## Nb7V (I4/mmm), neutral Nb vacancy (next to 12 Nb and 2 V), 32-atom cell, V-rich
PET-OMAD-S (machine-learned potential) results
defect formation enthalpy ΔH_f: 2.67 eV